DFT results

PBEsol gives ordered Ta₀.₅Nb₀.₅P₂ (space group Cm, no. 8) (+3.6% axial strain in the [100] direction) an a-axis lattice constant of 9.143 Å, a lattice parameter b of 3.230 Å, a lattice constant c of 7.478 Å, a density of 6.917 g cm⁻³, an average nearest-neighbor distance of 2.467 Å and a shortest bond length from Nb to its first coordination sphere of 2.554 Å.